formula & space group & expt. & method & result \\
\hline
CuAu-I-type GaSb$_{0.5}$As$_{0.5}$ & - & - & PBEsol & density ρ 5.419 g/cm^3; mean nearest-neighbour distance 2.531 Å; average nearest-neighbor distance around Sb (CN = 4) 2.614 Å; average nearest-neighbor distance around As (CN = 4) 2.503 Å \\
InGaAl2O6 & R32 & - & PBE & density ρ 5.443 g/cm^3; mean nearest-neighbour distance 1.949 Å; lattice parameter a 5.095 Å; cell length c 27.23 Å; average nearest-neighbor distance around In (CN = 6) 2.153 Å \\
monoclinic ordered NiPtGe$_{0.5}$Si$_{1.5}$ & Pm, No. 6 & - & PBE & density ρ 9.659 g/cm^3; mean nearest-neighbour distance 2.378 Å; lattice parameter a 5.434 Å; length of lattice vector b 3.559 Å; cell length c 5.907 Å; β (conventional cell) 90.21 degrees \\
orthorhombic YAl$_4$N$_5$ & Immm, No. 71 & - & PBE & density ρ 4.484 g/cm^3; mean nearest-neighbour distance 2.042 Å; lattice parameter a 2.969 Å; length of lattice vector b 4.433 Å; cell length c 15.02 Å; average nearest-neighbor distance around Al (CN = 6) 2.118 Å \\
CoNi3GeSi3 & Pm & - & PBEsol & density ρ 6.757 g/cm^3; mean nearest-neighbour distance 2.274 Å; lattice parameter a 5.207 Å; length of lattice vector b 3.247 Å; cell length c 5.696 Å; β (conventional cell) 90.11 degrees \\
tetragonal La$_4$Sn$_2$Pb & I$\bar{4}$2d, No. 122 & - & PBEsol & density ρ 7.282 g/cm^3; mean nearest-neighbour distance 3.226 Å; lattice parameter a 9.688 Å; cell length c 9.721 Å; average nearest-neighbor distance around Pb (CN = 8) 3.375 Å; average nearest-neighbor distance around Sn (CN = 8) 3.354 Å \\
monoclinic Ni$_3$Ru$_5$Ge$_2$Si$_2$ & Pm, No. 6 & - & PBEsol & density ρ 9.810 g/cm^3; mean nearest-neighbour distance 2.400 Å; lattice parameter a 5.063 Å; length of lattice vector b 4.031 Å; cell length c 7.350 Å; β (conventional cell) 94.84 degrees \\
trigonal Na$_2$Pb$_7$ & P$\bar{3}$m1, No. 164 & - & PBE & density ρ 7.923 g/cm^3; mean nearest-neighbour distance 3.388 Å; lattice parameter a 6.767 Å; cell length c 7.909 Å; average nearest-neighbor distance around Na (CN = 18) 4.116 Å \\
orthorhombic GdLuO$_3$ & Pnma, No. 62 & - & PBE & density ρ 8.977 g/cm^3; mean nearest-neighbour distance 2.222 Å; lattice parameter a 5.934 Å; length of lattice vector b 8.359 Å; cell length c 5.671 Å; average nearest-neighbor distance around Lu (CN = 6) 2.228 Å \\
cubic BaTiO$_3$ & Pm$\bar{3}$m, No. 221 & density = 6.02 g/cm³ (cubic), a = 4.01 Å (cubic, above 120 C) & PBEsol & density ρ 6.179 g/cm^3; mean nearest-neighbour distance 2.151 Å; lattice parameter a 3.972 Å; average nearest-neighbor distance around Ba (CN = 12) 2.809 Å \\
SiC3 & P-4m2 & - & PBEsol & density ρ 3.349 g/cm^3; mean nearest-neighbour distance 1.686 Å; average nearest-neighbor distance around C (CN = 4) 1.702 Å; average nearest-neighbor distance around Si (CN = 4) 1.829 Å \\
BaSrPb2 & Pm & - & PBE & density ρ 6.637 g/cm^3; mean nearest-neighbour distance 3.371 Å; average nearest-neighbor distance around Ba (CN = 9) 3.787 Å; average nearest-neighbor distance around Sr (CN = 9) 3.767 Å \\
Al6AsP3Sb2 & C2 & - & PBEsol & density ρ 3.368 g/cm^3; mean nearest-neighbour distance 2.443 Å; lattice parameter a 5.735 Å; length of lattice vector b 17.18 Å; cell length c 5.735 Å; β (conventional cell) 90.01 degrees \\
orthorhombic LaNi$_4$Pt & Cmmm, No. 65 & - & PBE & density ρ 10.32 g/cm^3; mean nearest-neighbour distance 2.550 Å; lattice parameter a 4.953 Å; length of lattice vector b 9.127 Å; cell length c 4.048 Å; average nearest-neighbor distance around Ni (CN = 6) 2.484 Å \\
monoclinic Co$_5$AgPd & P2$_1$/m, No. 11 & - & PBE & density ρ 9.511 g/cm^3; mean nearest-neighbour distance 2.491 Å; lattice parameter a 4.550 Å; length of lattice vector b 2.633 Å; cell length c 14.92 Å; β (conventional cell) 96.04 degrees \\
monoclinic Sb$_4$Se$_3$SI$_4$ & Pm, No. 6 & - & PBE+D3(BJ) & density ρ 5.782 g/cm^3; mean nearest-neighbour distance 2.789 Å; lattice parameter a 8.577 Å; length of lattice vector b 4.095 Å; cell length c 10.33 Å; β (conventional cell) 90.42 degrees \\